Calculated properties

Crystal	Case	Method	Remark	Bond dissociation energy at 0 K [eV]
reaction GeF₂Cl₂(g) → GeFCl₂(g) + F(g)	-	ωB97M-V//ωB97X-D3(BJ)	not checked against measurements	5.12
gas-phase dissociation ZnHPh → ZnH + Ph	-	B2GP-PLYP-D3(BJ)//ωB97X-D3(BJ)	not checked against measurements	3.58
gas-phase dissociation Ru(cod)(CO)2 → Ru(CO)2 + cod	cod: 1,5-cyclooctadiene	B2GP-PLYP-D3(BJ)//ωB97X-D3(BJ)	not checked against measurements	2.99
gas-phase dissociation GaMe2(SMe) → GaMe(SMe) + CH3	-	B2GP-PLYP-D3(BJ)//ωB97X-D3(BJ)	not checked against measurements	3.12
gas-phase dissociation InCp → In + Cp	-	CCSD(T)//ωB97X-D3(BJ)	not checked against measurements	3.24
cleavage of the W(CO)₄–C₂H₄ bond in gas-phase W(C₂H₄)(CO)₄	-	ωB97M-V//ωB97X-D3(BJ)	not checked against measurements	1.77
gas-phase dissociation TiCl(NMe2) → TiCl + NMe2	-	PBE0-D3(BJ)//ωB97X-D3(BJ)	not checked against measurements	3.47
gas-phase dissociation MoO2Cl(NMe2) → MoO2(NMe2) + Cl	-	ωB97M-V//ωB97X-D3(BJ)	not checked against measurements	4.25
the gas-phase dissociation LuBr3 → LuBr2 + Br	-	ωB97M-V//ωB97X-D3(BJ)	not checked against measurements	4.51
gas-phase dissociation ZnMe(OEt) → Zn(OEt) + CH3	-	CCSD(T)//ωB97X-D3(BJ)	not checked against measurements	3.29
cleavage of the BCl₂–NH₂ bond in gas-phase BCl₂(NH₂)	-	B2GP-PLYP-D3(BJ)//ωB97X-D3(BJ)	not checked against measurements	5.72
the gas-phase dissociation Al(vinyl)2 → Al(vinyl) + C2H3	-	ωB97M-V//ωB97X-D3(BJ)	not checked against measurements	2.10
reaction SiH₂F₂(g) → SiHF₂(g) + H(g)	-	ωB97M-V//ωB97X-D3(BJ)	not checked against measurements	4.09
gas-phase dissociation ZrCpBr3 → ZrBr3 + Cp	-	ωB97M-V//ωB97X-D3(BJ)	not checked against measurements	4.25
AsF → As + F (gas phase)	-	ωB97M-V//ωB97X-D3(BJ)	not checked against measurements	4.23
cleavage of the LaCl₃–AsH₃ bond in gas-phase LaCl₃(AsH₃)	-	ωB97M-V//ωB97X-D3(BJ)	not checked against measurements	0.55
reaction YH₂(NH₂)(g) → YH(NH₂)(g) + H(g)	-	PBE0-D3(BJ)//ωB97X-D3(BJ)	not checked against measurements	2.91
reaction RuF₃Cl(g) → RuF₃(g) + Cl(g)	-	ωB97M-V//ωB97X-D3(BJ)	not checked against measurements; a ground state's spin is unsure	2.20
the gas-phase dissociation CaBr2 → CaBr + Br	-	B2GP-PLYP-D3(BJ)//ωB97X-D3(BJ)	not checked against measurements	4.24
cleavage of the Ir(NH₂)–NH₂ bond in gas-phase Ir(NH₂)₂	-	r2SCAN-D4//ωB97X-D3(BJ)	not checked against measurements	3.68
the gas-phase dissociation SiOBr2 → SiOBr + Br	-	ωB97M-V//ωB97X-D3(BJ)	not checked against measurements	3.48
reaction SnF₃(OH)(g) → SnF₂(OH)(g) + F(g)	-	r2SCAN-D4//ωB97X-D3(BJ)	not checked against measurements	4.53
gas-phase dissociation FeCpCl → FeCl + Cp	-	ωB97M-V//ωB97X-D3(BJ)	not checked against measurements; a ground state's spin is unsure	3.91
gas-phase dissociation Se(iPr) → Se + iPr	-	ωB97M-V//ωB97X-D3(BJ)	not checked against measurements	2.53